Calculated properties

With HISS+SOC, we obtain for AgHg2GaS4 (I-42m) a mean atomic volume of 23 A^3/atom.